CdIr<sub>3</sub> [No. 44]
functional: DFT-HSE06
density of states within about 0.4 eV of the Fermi level: 0.491 states/eV per atom

Zn<sub>3</sub>InSnSe<sub>2</sub> [No. 166]
functional: DFT-PBEsol
computed band gap: 0.00 eV

RbNa<sub>2</sub>NbO<sub>4</sub> [No. 121]
functional: DFT-HSE06
computed band gap: 5.76 eV

NbCuZn [No. 187]
functional: DFT-r2SCAN
lowest optical phonon at the zone centre (negative if imaginary): 86.53 cm⁻¹
resistivity from phonons at 300 K (in the basal plane): 80.93 μΩ cm
resistivity from phonons at 300 K (along c): 21.25 μΩ cm
electron-phonon coupling constant λ: 0.715
electrons' mean free path at 300 K: 2.805 nm

Ba<sub>2</sub>Y<sub>2</sub>LiAg<sub>3</sub> [No. 107], uniaxial [001] strain of -1.5%, laterally clamped
functional: DFT-PBEsol
remark: without LO-TO splitting
highest zone-center phonon: 299 cm⁻¹

MgSnBr<sub>6</sub> [No. 148], (0001) biaxial strain, ε<sub>∥</sub> = +3%, ε<sub>⊥</sub> = 0
functional: evGW@r2SCAN
computed band gap: 3.48 eV

NiAuSn [No. 139]
functional: HISS+SOC
computed band gap: 0.00 eV

TaTi<sub>3</sub>C<sub>2</sub>N<sub>2</sub> [No. 123]
functional: DFT-PBEsol
volume: 9.9 Å³ per atom

Al<sub>4</sub>GaN<sub>5</sub> [No. 71], -3.6% isotropic strain within the (001) plane
functional: DFT-r2SCAN
longest distance from Ga to its first shell of neighbours: 2.064 Å
strain normal to the (001) plane: 1.313 %

AlCoIrNi [Pmmm]
functional: MS-PBEl
magnetic moment: 0.48 μB per atom

CaHOF [No. 160], +0.8% isotropic strain within the (0001) plane
functional: DFT-PBEsol
remark: without LO-TO splitting
highest zone-center phonon: 3442 cm⁻¹

CaCu<sub>2</sub>SiS<sub>4</sub> [No. 121]
functional: BLYP
remark: doubtful: it relaxed to a cell whose proportions differ from the given one's by over 8%
volume: 21.4 Å³ per atom

Mg3TaN3 [Cmcm], +2% biaxial strain in the (100) plane
functional: DFT-r2SCAN
longest distance from N to its first shell of neighbours: 2.570 Å
strain normal to the (100) plane: -1.656 %

KNaSe [P4/nmm]
functional: DFT-r2SCAN
electron effective mass: 0.27 electron masses

K2Li3I5 [C2/m], +5.4% shear strain between [001] and [010]
functional: DD-RSH-CAM+SOC
computed band gap: 5.80 eV

SrLa<sub>2</sub>Se<sub>2</sub>F<sub>4</sub> [No. 139]
functional: DFT-r2SCAN
volume: 19.2 Å³ per atom